{"compound": "tin diselenide", "system": "atomically thin sheet", "method": "WC", "E_vac − E_VBM [eV]": 6.0}
{"compound": "germanium monosulfide", "system": "atomically thin sheet, in the GeSe lattice", "method": "PBEsol", "E_vac − E_VBM [eV]": 5.1}